| crystal | space group | system | functional | remark | result |
|---|---|---|---|---|---|
| GaIrMn | I4mm, no. 107 | - | PET-OMat-S (machine-learned potential) | not the ground state | E_form -0.22 eV per atom |
| Cd4SSeTe2 | P3m1 | - | HSE06 | - | V/N 31.1 A^3/atom |
| PtNb | Pmma, no. 51 | - | OFR2 | - | DOS within ~0.2 eV of E_F 0.844 states/eV per atom; average electron speed at the Fermi level 4.224 10⁵ m/s |
| Ca2Cu2SiGe | P-6m2 | - | WC | - | DOS within ~0.2 eV of E_F 0.807 states/eV per atom |
| Si3GeSn2 | I-4m2, no. 119 | - | r2SCAN | doubtful: two programs disagree under PBEsol | isotropic average of the lattice thermal conductivity tensor at 300 K 53.43 W m⁻¹ K⁻¹; κ_L (⊥ c, 300 K) 58.44 W m⁻¹ K⁻¹; average lattice thermal conductivity of the isotopically pure crystal at 300 K 69.89 W m⁻¹ K⁻¹ |
| SbSI | C2/m, no. 12 | - | r2SCAN+D3(BJ) | - | min. optical phonon freq. at Γ (imag. as negative) 25.55 cm^-1 |
| In3NaP2Se2 | P-4m2, no. 115 | - | PET-OMAD-S (machine-learned potential) | - | E_form -0.48 eV per atom |
| CuHfSc2 | P4/mmm, no. 123 | - | BEEF-vdW | - | elastic-constant Debye temperature T_D 295.9 K |
| La2Sr2S3OCl2 | Pm | - | PBEsol | - | min. optical phonon freq. at Γ (imag. as negative) 41.18 cm^-1; average high-frequency dielectric constant 3.272; long-wavelength refractive index n_∞ averaged over polarisation directions 1.809 |
| SnCu4Ag | F-43m, no. 216 | - | MACE-MPA-0 (machine-learned potential) | - | compression modulus 90 GPa |
| AlGaCdSc | Pmmm, no. 47 | - | AM05 | - | V/N 18.0 A^3/atom |
| SnAu4SiS6 | Cm, no. 8 | - | r2SCAN | - | average Au-site bond length (4 nearest neighbors) 2.704 Å |
| WCoRu | Imm2 | - | PBEsol | - | min. optical phonon freq. at Γ (imag. as negative) 104.2 cm^-1 |
| Zr2AuAg | Cmmm | on the lattice of Zr2AuZn | HSE03 | - | min. optical phonon freq. at Γ (imag. as negative) 84.49 cm^-1 |
| ZrSc4Mg | P4/mmm, no. 123 | - | optB88-vdW | - | V/N 23.4 A^3/atom |
| K3LiS2 | P-4m2, no. 115 | - | PBEsol | - | min. optical phonon freq. at Γ (imag. as negative) -104.3 cm^-1; average high-frequency dielectric constant 3.365; long-wavelength refractive index n_∞ averaged over polarisation directions 1.834; Δn (n_e − n_o) -0.002 |